Simulation summary

Crystal; Space group; Method; Mixing enthalpy with respect to Imm2 Zn5Se2Te3 and Imm2 Hg5Se2Te3 [meV per atom]
Zn2Hg3Se2Te3; Cm; PBEsol; 6.655